Q: What does SOGGA give for substitutional Cd on the Ni site in hexagonal perovskite BaNiO₃ (on 1 of 6 sublattice sites)?
A: The substitutional energy is 3.08 eV.